DFT results

Within HISS, C₂ScSe₂Y₃(112̄0) surface [P3m1] (film thickness 9.1 Å) is found to have a calculated band gap of 1.13 eV.
The (10-11) surface of CoCu6 [R-3m] (10.8 Å film) was studied in r2SCAN meta-GGA, where its magnetic moment equals 0.26 Bohr magnetons per atom.
In substituting for Au (site 3 of 5) in Au12Cu3Zn [P4/mmm] (4.17% In) was studied in optB86b-vdW (remark: doubtful), where its density of states N(E) averaged over approximately EF ± 0.4 eV equals 0.296 states/eV per atom.
The (110) surface of MgHN [Ama2] (5.3 Å film) was studied in WC, where its calculated minimum direct band gap equals 1.953 eV.
Within r2SCAN meta-GGA, AuCrTe₂(101̄0) surface [R3̄m] (film thickness 5.7 Å) is found to have a magnetic moment of 0.86 Bohr magnetons per atom.
Within rVV10, vanadium substituting for Sn (site 2 of 2) in HfNbS₈Sn₂ [P3m1] (1-in-6 replacement) is found to have a density of states N(E) averaged over approximately EF ± 0.4 eV of 0.249 states/eV per atom and a maximum site-projected spin moment of 0.411 μ_B.
Within SCAN+rVV10, AuBa₂BrO₂(112̄0) surface [R3̄m] (film thickness 8.6 Å) is found to have a VBM depth below vacuum of 3.80 eV.
A neutral Cr vacancy (14-fold site) in Nb4WCr3N4 [Amm2] (24-atom cell, from the pure elements) was studied in BEEF-vdW (remark: doubtful: it includes the strain energy of another functional's geometry), where its formation enthalpy equals 3.05 eV.